Simulation summary

According to rSCAN, Ge₃Si (P6₃mc) has a computed lowest direct band-gap energy E_dir of 0.568 eV.